DFT results

With DFT (LDA), we obtain for a substitutional phosphorus impurity at the sulfur site (site 1 of 2) in Hf3ZrS2Se6 in P3m1 (1 out of 8) (remark: doubtful: it includes the strain energy of another functional's geometry) a substitution energy of 2.35 eV. With r²SCAN+rVV10+SOC, we obtain for a substitutional indium impurity at the tin site in Zr5Sn3C in P63/mcm (1 out of 12) (remark: doubtful: it includes the strain energy of another functional's geometry) a substitution energy of 0.65 eV. Calculations on a substitutional carbon impurity at the selenium site (site 2 of 3) in enargite-type Cu3PSe4 (1 out of 16) with MACE-MPA-0 (machine-learned potential) yield a substitution energy of 2.25 eV. With DFT (PBEsol), we obtain for a substitutional beryllium impurity at the gold site in L12 AuCu3 (1 out of 8) a substitution energy of 0.49 eV.